Simulation summary

With DFT (PBE), we obtain for HfZr2SiO8 in P-4m2 a computed direct band gap of 1.642 eV.